[r2SCAN] amorphous indium gallium oxide with an atomic In:Ga ratio of 2:1, In atom (bonded to 6 O; 3.51 Å from the defect) at an O vacancy (charge +2; the missing O was bonded to 2 In and 1 Ga; nearest metals In at 2.2 Å, In at 2.2 Å, Ga at 2.9 Å, In at 3.1 Å and Ga at 3.2 Å) (remark: not checked against measurements; a learned potential made the glass; without the cell's charged background, about 0.2 eV higher per unit of positive charge; with the core hole its sign may differ): In 1s XPS binding energy shift (initial-state approximation) referenced to the mean of all In sites in the defect-free film = 0.13 eV, initial-state contribution to the In 1s binding energy shift, referenced to the same atom with no defect present = -0.17 eV
[rev-vdW-DF2] WSSe (Se-W-S upward) atop WSSe (S-W-Se upward) in the stacking halfway from AbA BcB to AbA CaC, under -4% biaxial strain, stacking listed bottom to top, anions in uppercase (remark: not checked against measurements; sensitive to the choice of valence shells): energy difference ΔE with respect to the AbA BcB stacking order = 11.96 meV per unit cell, distance from the top atomic plane of the lower layer to the bottom atomic plane of the upper layer = 3.388 angstrom
[HSE06 ΔSCF on r2SCAN+rVV10 geometries] clean hexagonal La2O3(0001), surface O atom (bonded to O and 4 La; 2.3 Å below the adsorbate-free surface's top heavy atom) beside reacted XeF2 (split into Xe (on La) and 2 × F (on La)), 0.83 nm⁻² coverage (remark: its lab check passed, but had no case like this; the substrate's O line converged slowly; other products may be lower; a little less sure, as it converged slowly): O 1s relative binding energy (substrate line set to zero) = 3.08 eV
[r2SCAN+rVV10] amorphous Al2O3 slab bearing 7.2 OH per square nanometer of surface, band of the bend of OH bonded to two Al (the 3rd highest in wavenumber of 4 such; one mode per cell) at the reacting site after the step O-H* + HfCl4 → O-HfCl3* + HCl, supercell cross-section 1.1 nm² (remark: not checked against measurements; one small patch, and a learned potential made the glass; other bonds also changed, which the equation doesn't show; the product may have lower forms): surface-normal component of the infrared intensity per cell = 17 km/mol
[r2SCAN] TiSi2 (Cmcm), S trapped at a vacancy of Ti, S next to 8 Si: d_min(S-Si) = 2.27 angstrom, d(S–V_Ti) with the vacancy at the nearest ideal Ti site = 0.87 angstrom
[rev-vdW-DF2] SiH2 adsorbed on Si-terminated Mo3Si(110) precovered with 4.4 Cl per nm², 1.35 nm² cell (remark: this method missed its lab check on clean surfaces): formation energy referenced to gas-phase SiH4 and H2 = -1.21 eV, adsorption energy penalty vs. the clean surface (positive = weaker binding) = -0.21 eV
[HSE06-D3(BJ)] (0001)-oriented β-Si3N4 with 6.0 OH and 6.0 NH surface species per nm², band of the Si-O stretch of OH bonded to Si (3 modes per cell) at the reacting site before the step O-H* + HfCl4 → O-HfCl3* + HCl, supercell cross-section 1.5 nm²: average bond length for the stretching mode = 1.629 angstrom
[r2SCAN molecular dynamics] aluminum antimonide (AlSb) (F-43m, no. 216), primary knock-on aluminum atom, E_PKA = 14.3 eV, single run, coordination 4 Sb, 144-atom box, 0 K, recoil angle ≈3° to [100] and 53° to a PKA-to-neighbor bond vector, impact parameter b = 2.0 Å for Sb 4.7 Å ahead: PKA displacement at t = 406.83 fs = 4.97 angstrom, PKA displacement at t = 608.71 fs = 6.24 angstrom, PKA displacement at t = 912.68 fs = 5.50 angstrom
[r2SCAN+rVV10 on rescaled rev-vdW-DF2 geometries] B diffusing outward at the Mo/Si-terminated (110) surface of MoSi2 in its tetragonal form, B areal density 1.9 nm⁻², from the energetically preferred site 2.15–4.3 Å below the surface to that in the top 2.15 Å (remark: not checked against measurements; a lower minimum on the inner side makes the barrier from there higher; the saddle leads to a state with a displaced host atom): zero-point-exclusive overall barrier height = 1.30 eV
[RPBE-D3//r2SCAN+rVV10] NO adsorbed on Si(110), with one H on each top Si atom, coverage 0.80 per nm², reacted: its N on 2 Si, inserted into a surface bond, and in the surface 1 Si-Si bond opened (remark: not checked against measurements; other products may be lower): E_ads for reactive adsorption from the gas phase (negative if exothermic) = -0.42 eV
[PBEsol on HSE06 geometries] quartz (SiO2) (P3_221, no. 154), K–Zr complex (K_i–Zr_Si), charge 0, spin 1/2, about C1 symmetry, nucleus: Zr with 4 O at 1.98 to 2.03 Å, part of the defect and with the most spin (remark: hardly checked against measurements for such a metal; this charge is never the stable one; much of the isotropic part may be the PAW potential's error; the isotropic part is numerically unsure by about 3 MHz; the orbital term is left out, and may be large; the isotropic part lacks core polarization): a_iso(⁹¹Zr) = -393 MHz
[PBEsol] body-centered cubic Ta, diffusion of the Ti_Ta-V_Ta complex, path: the lowest for long-range travel (remark: a rival form or path lies close; this method missed its lab check): lowest principal value of the elastic dipole difference, saddle point minus orientation-averaged ground state (positive = expansive) = -4.2 eV, middle eigenvalue of ΔP = P_saddle − ⟨P_ground state⟩, with ⟨ ⟩ the average over orientations (positive for lattice expansion) = 1.4 eV, largest principal value of the saddle-point elastic dipole tensor relative to the orientationally averaged ground-state dipole tensor (positive for lattice expansion) = 2.0 eV